- Cl-terminated Si(100)-(2×1) (one Cl per dimer atom), C atom (bonded to 2 N, and to Si of the surface) of intact adsorbed 1,3-dimethylimidazol-2-ylidene, adsorbed at a surface density of 0.85 × 10¹⁴ per cm²: PBEsol ΔSCF on r²SCAN+rVV10 geometries (remark: a bond of the surface opens; less sure, as electrons probably drifted into a level that the hole pulls down) core-level C 1s binding energy (from the vacuum level of the adsorbate-free surface, calibrated to one measured line) 292.08 eV
- iridium (Ir) (Fm-3m, cubic), migration of the Br interstitial: r²SCAN + harmonic transition-state theory (remark: not checked against measurements; the small cell strains the interstitial, raising its energy; the small cell strains the saddle, raising its energy; most of the impurity would be trapped at vacancies, so a measured diffusivity would be lower) log10 of the diffusivity in m²/s (100 °C) -24.0, log10 of the diffusivity in m²/s (400 °C) -15.9, log10 of the diffusivity in m²/s (800 °C) -12.2, activation energy of diffusion (Arrhenius slope at 400 °C) 1.34 eV, log10 of the diffusion prefactor D0 in m²/s (400 °C) -5.9
- Mn single atom on free-standing 1L 1T-PtSe2 with one V_Pt, binding site reached from above, in-plane periodic sheet, 47 atoms per cell excluding the adatom: HSE06+rVV10 on r²SCAN+rVV10 geometries highest filled level relative to the vacuum (on the atom's side) -6.02 eV, lowest empty level relative to the vacuum (on the atom's side) -4.70 eV
- reaction Al(CH3CH(CH2)CH3)2(CH3O)* → Al(CH3CH(CH2)CH3)(CH3O)* + CH3CH(CH2)CH3* on Al-terminated Al3Ta(110): harmonic transition-state theory on RPBE//rev-vdW-DF2 (remark: a bond is so stretched that an adsorbate may be little more than its pieces; the path may not begin at the reactant's pose) log10 of the forward rate constant in s⁻¹ (200 °C) 9.8, log10 of the forward rate constant in s⁻¹ (300 °C) 10.2, log10 of the forward rate constant in s⁻¹ (400 °C) 10.4
- an isolated pair of neutral As and Lu atoms, lowest electronic state found, relative to the separate atoms: scalar-relativistic r²SCAN (remark: not checked against measurements) interaction energy (1.4 Å apart) 30.18 eV, interaction energy (1.5 Å apart) 19.21 eV, interaction energy (1.6 Å apart) 11.81 eV, interaction energy (1.8 Å apart) 3.161 eV, interaction energy (2 Å apart) -0.893 eV, interaction energy (2.2 Å apart) -2.474 eV
- Me-amd loss from adsorbed Al(Me-amd)Cl2, giving AlCl2* + Me-amd*, on Al/Ni-terminated NiAl(110), Me-amd: N,N'-dimethylacetamidinate: optB88-vdW//rev-vdW-DF2 (remark: the same calculation in rev-vdW-DF2 missed its lab check; the top lies below the separated reactants or products) activation barrier from the adsorbed reactant 0.42 eV, energy of the transition state relative to the gas-phase reactant -1.24 eV
- amorphous In-Zn-O with In:Zn = 1:1, In atom (with a share of the trapped electrons; neighbours O at 2.18, 2.23, 2.25 and 2.60 Å; nearest metal In at 3.07 Å; 1.58 Å from the defect) at an O vacancy holding one H (charge -1; as H on metal; the missing O was bonded to 2 In and 1 Zn; nearest metals In at 1.6 Å, In at 1.8 Å, Zn at 2.3 Å, In at 3.2 Å and In at 3.3 Å): LAK on r²SCAN geometries (remark: such values missed their lab check, which had only other elements; a learned potential made the glass; the structure isn't a minimum in HSE06; it may ionize in a larger cell; metals trap two of the electrons, and in HSE06 such forms are almost never as stable as charge +1) quadrupole coupling C_Q of ¹¹⁵In -271 MHz, field-gradient asymmetry η 0.54
- a-Al2O3 between two TiN(001) contacts (5.2 extra O/nm²), Al atom (bonded to 4 O at 1.75 to 1.92 Å; 2.8 Å from the defect's centre; 3.3 Å into the amorphous Al2O3 from the electrode's outer plane) at an O vacancy (1.9 Å into the amorphous Al2O3 from the electrode's outer plane) in a stack: PBEsol ΔSCF on r²SCAN geometries (remark: atoms' shifts narrowly missed their lab check; one small model of the interface; the stack has a lower, rebuilt form; the oxide's binding energies are probably too high) core-level Al 2p binding energy (from the Fermi level, calibrated to one measured line) 74.83 eV